DFT results

When an otherwise bare anatase TiO2(001) slab carrying 7.0 adsorbed HCl per nm² (1.28 nm² surface cell) is calculated with r2SCAN+rVV10 (remark: a rebuilt layer, which a real surface needn't reach; the starting surface has a lower form), the mean Bader charge (added Cl bonded to 1 H) is -0.38 e and the mean Cl-H bond length (added Cl bonded to 1 H) is 1.309 Å.